Calculated properties

formula	symmetry	case	functional	remark	result	measured
Sn2Pt2Se3S5	-	2D sheet	rev-vdW-DF2	doubtful	conduction band minimum below the vacuum level 5.00 eV	-
Pd2Si	#189	-	r²SCAN	doubtful: it includes the strain energy of another functional's geometry	formation energy -0.68 eV atom⁻¹	formation enthalpy -240 kJ/mol (298 K)
SiGe	#51	neutral vacancy on the Si sublattice (V_Si), periodic cell with 32 atoms	PBE	-	mean radial displacement of the defect's first coordination shell (positive outward) -0.177 Å; maximum atomic displacement in the host lattice 0.293 Å	-
In2GaAl2P5	#8	neutral vacancy on the P sublattice (V_P) (next to 2 Al and 2 Ga), periodic cell with 30 atoms	PBE	doubtful	total magnetization of the cell 0.331 μB; maximum local spin moment 0.042 μB	-
YScInN3	Imm2	(010) surface, 9.5 Å film	PW91	doubtful: it includes the strain energy of another functional's geometry	surface energy 0.94 J/m2	-
GaN	-	slab cut parallel to the (110) plane, approx. thickness 8 Å, In instead of the outermost Ga	LDA	-	mean nearest-neighbour distance 1.946 Å; separation of the outermost nuclei along the surface normal 6.725 Å; nearest-neighbor distance between a substituted site and the rest of the film 2.043 Å	-
Al	-	(110) film, about 10 Å thick, with Cu for the outermost Al	PBEsol	-	mean nearest-neighbour distance 2.493 Å; separation of the outermost nuclei along the surface normal 7.457 Å; nearest-neighbor distance between a substituted site and the rest of the film 2.384 Å	-
ilmenite CdTiO3 (10-11)	-	8.7 Å slab	r²SCAN	-	mean nearest-neighbour distance 1.917 Å; film thickness measured between the outermost atomic centers 8.108 Å; smallest interatomic separation 1.766 Å	-